Computed values

We ran r2SCAN+rVV10 on Li2TcI6 in No. 148 and found that its formation energy is -0.75 eV atom⁻¹.
When Cs2Te5 in C2/m is calculated with DFT-r2SCAN, the formation energy is -0.69 eV atom⁻¹.
We ran DFT-r2SCAN on YMoN2 in P63/mmc (no spin) and found that its formation energy is -0.97 eV atom⁻¹.
When Th3P2Te in P63/mmc is calculated with DFT-r2SCAN, the formation energy is -1.60 eV atom⁻¹.
When Ni5Si in No. 123 is calculated with DFT-r2SCAN, the formation energy is -0.26 eV atom⁻¹.
When YFe2B2 in No. 139 is calculated with DFT-r2SCAN, the formation energy is -0.34 eV atom⁻¹.
When Ta5Nb4 in No. 69 is calculated with DFT-r2SCAN, the formation energy is 0.00 eV atom⁻¹.
We ran DFT-r2SCAN on SrPt3Ag2 in P6/mmm and found that its formation energy is -0.47 eV atom⁻¹.